Calculated properties

With LAK on r²SCAN geometries, we obtain for an O atom (bonded to 3 In and 1 Zn; to 3 In without the defect; 2.71 Å from the defect) at an O vacancy holding two H (charge 0; as two H on metals; the missing O was bonded to 2 In and 2 Zn; nearest metals Zn at 1.9 Å, In at 2.4 Å, Zn at 2.6 Å, In at 2.8 Å and Zn at 3.0 Å) in amorphous In-Zn oxide (In:Zn = 1:2) (remark: such values missed their lab check; a learned potential made the glass; the sign means little, as η is near 1) a quadrupole coupling C_Q of ¹⁷O of -3.40 MHz. With HSE06 on r²SCAN geometries, we obtain for an O atom (bonded to 2 In and 1 Ga; 3.24 Å from the defect) at an O vacancy (charge +2; the missing O was bonded to 2 In and 1 Ga; nearest metals In at 2.0 Å, In at 2.1 Å, Ga at 2.4 Å, In at 2.9 Å and Ga at 3.4 Å) in amorphous In-Ga mixed oxide with a molar In-to-Ga ratio of 2:1 (remark: such values missed their lab check; a learned potential made the glass; includes a lasting rearrangement of the glass) a quadrupole coupling C_Q of ¹⁷O of 5.43 MHz. Calculations on an O atom (bonded to 2 Ga and 1 Zn; 2.70 Å from the defect) at interstitial H (charge -1; as H on metal; nearest metals Ga at 1.5 Å, Zn at 2.0 Å, Ga at 3.0 Å, Ga at 3.3 Å and Ga at 3.3 Å) in amorphous Ga-Zn mixed oxide with a molar Ga-to-Zn ratio of 5:1 with r2SCAN meta-GGA (remark: such values missed their lab check; a learned potential made the glass; usually not the lowest form at this charge; includes a lasting rearrangement of the glass) yield a quadrupole coupling C_Q of ¹⁷O of 5.99 MHz and a field-gradient asymmetry η of 0.63. With r2SCAN meta-GGA, we obtain for an O atom (bonded to 3 In and 1 Ga; 2.98 Å from the defect) at interstitial H (charge -1; as H on metal; nearest metals Zn at 1.6 Å, Ga at 1.8 Å, In at 2.8 Å, In at 3.1 Å and In at 3.3 Å) in amorphous In-Ga-Zn oxide (In:Ga:Zn = 2:1:2) (remark: such values missed their lab check; a learned potential made the glass; usually not the lowest form at this charge) a quadrupole coupling C_Q of ¹⁷O of 4.29 MHz and a field-gradient asymmetry η of 0.23. With r2SCAN meta-GGA, we obtain for an O atom (bonded to 1 In and 2 Ga; 2.96 Å from the defect) at interstitial H (charge -1; as H on metal; nearest metals Ga at 1.6 Å, Ga at 2.1 Å, In at 2.9 Å, Ga at 3.0 Å and Ga at 3.0 Å) in amorphous In-Ga mixed oxide with a molar In-to-Ga ratio of 1:5 (remark: such values missed their lab check; a learned potential made the glass; usually not the lowest form at this charge) a quadrupole coupling C_Q of ¹⁷O of 3.89 MHz and a field-gradient asymmetry η of 0.89. With LAK on r²SCAN geometries, we obtain for an O atom (bonded to 1 Ga and 3 Zn; 2.76 Å from the defect) at an O vacancy with one H 2.4 Å away (charge -1; as H on metal; the missing O was bonded to 4 Zn; the metals nearest to the vacant site are Zn at 1.6 Å, Zn at 1.6 Å, Zn at 1.8 Å, Zn at 2.3 Å and Zn at 3.2 Å) in amorphous Ga-Zn mixed oxide with a molar Ga-to-Zn ratio of 1:5 (remark: such values missed their lab check; a learned potential made the glass; the structure isn't a minimum in HSE06; it may ionize in a larger cell; metals trap two of the electrons, and in HSE06 such forms are almost never as stable as charge +1) a quadrupole coupling C_Q of ¹⁷O of 4.49 MHz. Calculations on an O atom (bonded to 1 In, 2 Ga and 1 Zn; 3.95 Å from the defect) at interstitial H (charge +1; as a hydroxyl; nearest metals Zn at 2.4 Å, Ga at 2.7 Å, Zn at 2.8 Å, Ga at 2.8 Å and Zn at 2.9 Å) in a-InGaZnO4 at a low density of 5.53 g/cm³ with HSE06 on r²SCAN geometries (remark: such values missed their lab check; a learned potential made the glass; the sign means little, as η is near 1) yield a quadrupole coupling C_Q of ¹⁷O of -1.85 MHz. With r2SCAN meta-GGA, we obtain for an O atom (bonded to 1 Ga and 2 Zn; to 1 Ga and 3 Zn without the defect; 3.72 Å from the defect) at an O vacancy (charge 0; the missing O was bonded to 4 Zn; nearest metals Zn at 1.6 Å, Zn at 1.9 Å, Zn at 1.9 Å, Zn at 3.0 Å and In at 3.6 Å) in amorphous multicomponent oxide with In, Ga and Zn cations in a mole ratio of 1:1:4 (remark: such values missed their lab check; a learned potential made the glass) a quadrupole coupling C_Q of ¹⁷O of 3.61 MHz and a field-gradient asymmetry η of 0.57. With r2SCAN meta-GGA, we obtain for an O atom (bonded to 3 Ga; 2.66 Å from the defect) at interstitial H (charge -1; as H on metal; nearest metals In at 1.8 Å, Ga at 2.2 Å, Ga at 2.5 Å, Ga at 2.7 Å and In at 2.8 Å) in amorphous multicomponent oxide with In, Ga and Zn cations in a mole ratio of 1:4:1 (remark: such values missed their lab check; a learned potential made the glass; usually not the lowest form at this charge; includes a lasting rearrangement of the glass) a quadrupole coupling C_Q of ¹⁷O of 5.12 MHz and a field-gradient asymmetry η of 0.37. With r2SCAN meta-GGA, we obtain for an O atom (bonded to 1 Ga and 2 Zn at 1.82 to 1.92 Å) in amorphous multicomponent oxide with In, Ga and Zn cations in a mole ratio of 1:3:6 (defect-free, quenched sample 7) (remark: such values missed their lab check; a learned potential made the glass) a quadrupole coupling C_Q of ¹⁷O of 5.33 MHz and a field-gradient asymmetry η of 0.34. With LAK on r²SCAN geometries, we obtain for an O atom (bonded to 1 In and 3 Zn; 3.13 Å from the defect) at an O vacancy (charge 0; the missing O was bonded to 4 Zn; nearest metals Zn at 1.7 Å, Zn at 1.7 Å, Zn at 1.8 Å, Zn at 2.4 Å and Zn at 3.2 Å) in amorphous In-Zn mixed oxide with a molar In-to-Zn ratio of 1:5 (remark: such values missed their lab check; a learned potential made the glass; the sign means little, as η is near 1) a quadrupole coupling C_Q of ¹⁷O of -1.80 MHz. With HSE06 on r²SCAN geometries, we obtain for an O atom (bonded to 3 Ga; 2.10 Å from the defect) at an O vacancy (charge 0; the missing O was bonded to 1 In and 2 Ga; nearest metals Ga at 1.6 Å, In at 1.7 Å, Ga at 1.9 Å, Ga at 3.0 Å and Ga at 3.4 Å) in amorphous In-Ga oxide (In:Ga = 1:2) (remark: such values missed their lab check; a learned potential made the glass) a quadrupole coupling C_Q of ¹⁷O of 4.97 MHz. With r2SCAN meta-GGA, we obtain for an O atom (bonded to 1 In and 2 Ga; 3.72 Å from the defect) at interstitial H (charge +1; as a hydroxyl; nearest metals Ga at 2.4 Å, Ga at 2.5 Å, Ga at 3.2 Å, Ga at 3.2 Å and In at 3.5 Å) in amorphous In-Ga-Zn oxide (In:Ga:Zn = 2:3:1) (remark: such values missed their lab check; a learned potential made the glass; includes a lasting rearrangement of the glass) a quadrupole coupling C_Q of ¹⁷O of 5.99 MHz and a field-gradient asymmetry η of 0.26. Calculations on an O atom (bonded to 2 Ga and 1 Zn; 3.03 Å from the defect) at an O vacancy (charge 0; the missing O was bonded to 2 Ga and 1 Zn; nearest metals Ga at 1.5 Å, Ga at 1.5 Å, Zn at 2.3 Å, Ga at 2.9 Å and Ga at 3.3 Å) in amorphous Ga-Zn mixed oxide with a molar Ga-to-Zn ratio of 2:1 with HSE06 on r²SCAN geometries (remark: such values missed their lab check; a learned potential made the glass; the sign means little, as η is near 1) yield a quadrupole coupling C_Q of ¹⁷O of -4.84 MHz. With r2SCAN meta-GGA, we obtain for an O atom (bonded to 4 In; 3.88 Å from the defect) at an O vacancy holding two H (charge 0; as two H on metals; the missing O was bonded to 3 In; nearest metals In at 2.1 Å, In at 2.2 Å, In at 2.2 Å, In at 3.0 Å and In at 3.4 Å) in amorphous multicomponent oxide with In, Ga and Zn cations in a mole ratio of 4:1:1 (remark: such values missed their lab check; a learned potential made the glass) a quadrupole coupling C_Q of ¹⁷O of 2.31 MHz and a field-gradient asymmetry η of 0.68. Calculations on an O atom (bonded to 2 Ga and 1 Zn; 3.69 Å from the defect) at interstitial H (charge -1; as H on metal; nearest metals Zn at 1.6 Å, Ga at 1.8 Å, Zn at 2.4 Å, Ga at 3.0 Å and Zn at 3.1 Å) in amorphous Ga-Zn oxide (Ga:Zn = 1:1) with HSE06 on r²SCAN geometries (remark: such values missed their lab check; a learned potential made the glass; usually not the lowest form at this charge; the sign means little, as η is near 1) yield a quadrupole coupling C_Q of ¹⁷O of 4.09 MHz. Calculations on an O atom (bonded to 2 In and 1 Zn; 3.88 Å from the defect) at an O vacancy (charge +2; the missing O was bonded to 3 In and 1 Zn; nearest metals In at 2.2 Å, In at 2.4 Å, Zn at 2.7 Å, In at 2.7 Å and Zn at 2.9 Å) in amorphous multicomponent oxide with In, Ga and Zn cations in a mole ratio of 3:1:1 with HSE06 on r²SCAN geometries (remark: such values missed their lab check; a learned potential made the glass) yield a quadrupole coupling C_Q of ¹⁷O of 6.29 MHz. Calculations on an O atom (bonded to 1 In and 3 Zn; to 1 In and 2 Zn without the defect; 2.93 Å from the defect) at interstitial H (charge -1; as a hydroxyl; nearest metals Ga at 2.3 Å, Zn at 2.5 Å, Zn at 3.0 Å, In at 3.2 Å and Zn at 3.4 Å) in amorphous In-Ga-Zn oxide (In:Ga:Zn = 1:3:2) with r2SCAN meta-GGA (remark: such values missed their lab check; a learned potential made the glass; metals trap two of the electrons, and in HSE06 such forms are almost never as stable as charge +1) yield a quadrupole coupling C_Q of ¹⁷O of -2.79 MHz and a field-gradient asymmetry η of 0.54. With HSE06 on r²SCAN geometries, we obtain for an O atom (bonded to 1 In and 3 Zn; 3.05 Å from the defect) at an O vacancy (charge +2; the missing O was bonded to 2 In and 2 Zn; nearest metals Zn at 2.1 Å, In at 2.3 Å, In at 2.3 Å, Zn at 2.4 Å and Zn at 3.5 Å) in amorphous multicomponent oxide with In, Ga and Zn cations in a mole ratio of 2:1:3 (remark: such values missed their lab check; a learned potential made the glass) a quadrupole coupling C_Q of ¹⁷O of -2.49 MHz. With r2SCAN meta-GGA, we obtain for an O atom (bonded to 4 In at 2.10 to 2.23 Å) in amorphous multicomponent oxide with In, Ga and Zn cations in a mole ratio of 1:2:1 (defect-free, quenched sample 5) (remark: such values missed their lab check; a learned potential made the glass) a quadrupole coupling C_Q of ¹⁷O of -2.35 MHz and a field-gradient asymmetry η of 0.49. With r2SCAN meta-GGA, we obtain for an O atom (neighbours In at 2.02 Å (which has 4 O), In at 2.10 Å (5 O), In at 2.12 Å (6 O); 3.16 Å from the defect) at an O vacancy (charge +2; the missing O was bonded to 2 In and 1 Ga; nearest metals Ga at 2.1 Å, In at 2.5 Å, In at 2.7 Å, In at 3.1 Å and In at 3.2 Å) in amorphous In-Ga mixed oxide with a molar In-to-Ga ratio of 3:1 (remark: such values missed their lab check; a learned potential made the glass) a quadrupole coupling C_Q of ¹⁷O of 3.41 MHz and a field-gradient asymmetry η of 0.73. Calculations on an O atom (bonded to 3 In and 1 Ga; 3.54 Å from the defect) at an O vacancy holding one H (charge -1; as H on metal; the missing O was bonded to 3 In and 1 Ga; nearest metals Ga at 1.5 Å, In at 2.4 Å, In at 2.4 Å, In at 2.5 Å and Ga at 3.6 Å) in amorphous In-Ga mixed oxide with a molar In-to-Ga ratio of 1:1 with LAK on r²SCAN geometries (remark: such values missed their lab check; a learned potential made the glass; it may ionize in a larger cell; metals trap two of the electrons, and in HSE06 such forms are almost never as stable as charge +1) yield a quadrupole coupling C_Q of ¹⁷O of -1.80 MHz. Calculations on an O atom (bonded to 4 In at 2.12 to 2.31 Å) in amorphous multicomponent oxide with In, Ga and Zn cations in a mole ratio of 10:1:1 (defect-free, quenched sample 5) with HSE06 on r²SCAN geometries (remark: such values missed their lab check; a learned potential made the glass) yield a quadrupole coupling C_Q of ¹⁷O of 2.55 MHz. Calculations on an O atom (bonded to 3 In and 1 Zn at 2.13 to 2.23 Å) in amorphous In-Zn mixed oxide with a molar In-to-Zn ratio of 2:1 (defect-free, quenched sample 8) with HSE06 on r²SCAN geometries (remark: such values missed their lab check; a learned potential made the glass) yield a quadrupole coupling C_Q of ¹⁷O of -1.74 MHz.